Computed values

Crystal	Symmetry	Functional	K_0 [GPa]
TiW4	I4/m	EAM (force field)	246